N_O-H complex near the amorphous Al2O3/bixbyite In2O3(001) interface, at a depth of 2.5 Å from interface 1 in bixbyite In2O3 / hybrid DFT (HSE06) (remark: one site in one model; shallow levels aren't counted; the passivant doesn't stay bonded at the defect; includes a wider rearrangement of the stack; a more oxidized form may be more stable; its depth differs with its charge) / stable charge state with the Fermi level at the valence band maximum of bixbyite In2O3 6 e